Calculated properties

We ran rev-vdW-DF2 on the elementary step Al(CH3CH(CH2)CH3)2* + TiBr4* → Al(CH3CH(CH2)CH3)2Br* + TiBr3* on γ-TiAl(110) with Al termination (remark: this method missed its lab check; the program warned about an electronic state; close to its periodic image, so may depend on the cell's size; a lower minimum lies just before the saddle) and found that its ETS − EIS, with the reactants adsorbed separately as the initial state is 0.25 eV. We ran RPBE//rev-vdW-DF2 on the reaction cyclo[CH(O)CH2CH2CHCHCH2CH2CH]* + O* → cyclo[CCH(O)CH2CH2CHCHCH2CH2]* + OH* on Ir(111) and found that its ETS − EIS, with the reactants adsorbed separately as the initial state is 0.96 eV. When the step in which adsorbed AlH(CH3)2 and adsorbed RhF6 react to give adsorbed AlH(CH3)2F and adsorbed RhF5 on Al/Rh-terminated RhAl(110) is calculated with r²SCAN+rVV10//rev-vdW-DF2 (remark: the same calculation in rev-vdW-DF2 missed its lab check; a bond is so stretched that an adsorbate may be little more than its pieces; only an estimate, as no saddle converged; the top lies below the separated reactants or products), the ETS − EIS, with the reactants adsorbed separately as the initial state is -0.10 eV. When the reaction N2H4* + I* → NH2NH* + HI* on Mo(321) is calculated with rev-vdW-DF2 (remark: this method missed its lab check), the ETS − EIS, with the reactants adsorbed separately as the initial state is 1.77 eV. We ran rev-vdW-DF2 on the reaction Ru(Cp)* + H* → Ru* + CpH* on Ru(10-11) (remark: this method missed its lab check; the path may rise further; only an estimate, as no saddle converged) and found that its ETS − EIS, with the reactants adsorbed separately as the initial state is 2.26 eV. When the reaction Al(C2H5)2* + TiCpCl3* → Al(C2H5)2Cl* + TiCpCl2* on Al-terminated Al3Ti(110) is calculated with r²SCAN+rVV10//rev-vdW-DF2 (remark: the same calculation in rev-vdW-DF2 missed its lab check; may include the slab's own magnetism; a lower minimum lies just before the saddle; the top lies below the separated reactants or products), the ETS − EIS, with the reactants adsorbed separately as the initial state is -0.01 eV. When the reaction CoCp(CO)2* + O* → Co(cyclo[CCHCHCHCH])(CO)2* + OH* on Co(0001) is calculated with RPBE//rev-vdW-DF2, the ETS − EIS, with the reactants adsorbed separately as the initial state is 1.45 eV. We ran RPBE//rev-vdW-DF2 on the reaction H2O* + Cl* → HCl* + OH* on Si/Ti-terminated C54-TiSi2(131) (axes a < b < c) (remark: freeing the products takes more than this barrier; a reactant or product has no intact minimum) and found that its ETS − EIS, with the reactants adsorbed separately as the initial state is 1.31 eV. When the reaction of adsorbed MoO(NH2)Cl2 with adsorbed H to produce adsorbed MoO(NH2)Cl and HCl on the Mo/N-terminated (001) surface of β-Mo2N is calculated with rev-vdW-DF2 (remark: this method missed its lab check; the program warned about an electronic state; only an estimate, as no saddle converged), the ETS − EIS, with the reactants adsorbed separately as the initial state is 2.64 eV. When the elementary step Mo(OH)Cl4(ads) + H(ads) → MoCl4(ads) + H2O(ads) on the Si-terminated (110) surface of Mo3Si is calculated with rev-vdW-DF2 (remark: this method missed its lab check; only an estimate, as no saddle converged; further bonds break past the saddle), the ETS − EIS, with the reactants adsorbed separately as the initial state is 1.19 eV. When the conversion of adsorbed Al(CH3)2Cl and adsorbed TaF5 into adsorbed Al(CH3)2ClF and adsorbed TaF4 on Al-terminated Al3Ta(110) is calculated with RPBE//rev-vdW-DF2 (remark: further bonds break past the saddle), the ETS − EIS, with the reactants adsorbed separately as the initial state is 0.35 eV. We ran rev-vdW-DF2 on the IrAl(110) surface reaction H2O(ad) + O(ad) → 2 OH(ad) (Al/Ir termination) (remark: this method missed its lab check) and found that its ETS − EIS, with the reactants adsorbed separately as the initial state is 0.34 eV. We ran RPBE//rev-vdW-DF2 on the conversion of adsorbed Ta(CH3)3Cl2 and adsorbed SiI3 into adsorbed Ta(CH3)3Cl and adsorbed SiClI3 on Si-terminated TaSi2(10-12) and found that its ETS − EIS, with the reactants adsorbed separately as the initial state is 1.80 eV. When HI* + Cl* → HCl* + I* on Rh(111) is calculated with r²SCAN+rVV10//rev-vdW-DF2 (remark: the same calculation in rev-vdW-DF2 missed its lab check; the slab's lower magnetic state isn't used), the ETS − EIS, with the reactants adsorbed separately as the initial state is 0.03 eV. When the reaction SiH4* + I* → SiH3* + HI* on Si-terminated NbSi2(10-12) is calculated with optB88-vdW//rev-vdW-DF2 (remark: the same calculation in rev-vdW-DF2 missed its lab check; a lower path, on which other bonds change too, may exist), the ETS − EIS, with the reactants adsorbed separately as the initial state is 1.61 eV. When the reaction Co(acac)3* + H* → Co(acac)2* + Hacac* on Al/Co-terminated CoAl(110) (Hacac: acetylacetone (enol), acac: acetylacetonate) is calculated with r²SCAN+rVV10//rev-vdW-DF2 (remark: the same calculation in rev-vdW-DF2 missed its lab check; the energy of spin polarization is rev-vdW-DF2's; may be too high, as its change with spin is borrowed; a lower minimum lies just before the saddle; DFT didn't follow the whole path; the slab's lower magnetic state isn't used), the ETS − EIS, with the reactants adsorbed separately as the initial state is 1.94 eV. When the reaction IrCl(CO)3* + Si* → Ir(CO)3* + SiCl* on Si-terminated IrSi(011) (axes b < a < c) is calculated with rev-vdW-DF2 (remark: this method missed its lab check), the ETS − EIS, with the reactants adsorbed separately as the initial state is 0.73 eV. When Mo(OH)(ads) + H(ads) → Mo(ads) + H2O(ads) on Si-terminated tetragonal MoSi2(112) is calculated with rev-vdW-DF2 (remark: this method missed its lab check; the saddle is only one stage's, and another may be higher; DFT didn't follow the whole path), the ETS − EIS, with the reactants adsorbed separately as the initial state is 1.70 eV. When the reaction CoCp2* + H* → Co(Cp)* + CpH* on Co/Si-terminated CoSi(100) is calculated with r²SCAN+rVV10//rev-vdW-DF2 (remark: the same calculation in rev-vdW-DF2 missed its lab check; the energy of spin polarization is rev-vdW-DF2's; may be too high, as its change with spin is borrowed; the path may rise further; only an estimate, as no saddle converged; the slab's lower magnetic state isn't used), the ETS − EIS, with the reactants adsorbed separately as the initial state is 1.83 eV. We ran RPBE//rev-vdW-DF2 on the reaction Cu(dmap)* + O* → Cu(CH3N(CH3)CH2C(CH3)O)* + OH* on Cu(111) (dmap: 1-dimethylamino-2-propoxide) and found that its ETS − EIS, with the reactants adsorbed separately as the initial state is 0.98 eV. We ran r²SCAN+rVV10//rev-vdW-DF2 on WOCl4* + Si* → WOCl3* + SiCl* on W(110) (remark: the same calculation in rev-vdW-DF2 missed its lab check; the barrier may be far too high, as the path may not begin at the reactant's lowest pose) and found that its ETS − EIS, with the reactants adsorbed separately as the initial state is 0.84 eV. When the surface reaction TiCl4(ads) + H(ads) → TiCl3(ads) + HCl(ads) on N/Ti-terminated TiN(100) is calculated with r²SCAN+rVV10//rev-vdW-DF2 (remark: the same calculation in rev-vdW-DF2 missed its lab check; the saddle is only one stage's, and another may be higher; freeing the products takes more than this barrier; DFT didn't follow the whole path; a reactant or product has no intact minimum), the ETS − EIS, with the reactants adsorbed separately as the initial state is 2.29 eV. We ran RPBE//rev-vdW-DF2 on the reaction Ni(dmap)2* + O* → Ni(CH3N(CH3)CH2C(CH3)O)(dmap)* + OH* on Ni(111) (dmap: 1-dimethylamino-2-propoxide) and found that its ETS − EIS, with the reactants adsorbed separately as the initial state is 1.38 eV. We ran optB88-vdW//rev-vdW-DF2 on the step HI(ad) + O(ad) → OH(ad) + I(ad) on the Si termination of PtSi(011) (axis convention b < a < c) (remark: the same calculation in rev-vdW-DF2 missed its lab check; the surface itself rearranges) and found that its ETS − EIS, with the reactants adsorbed separately as the initial state is 0.00 eV.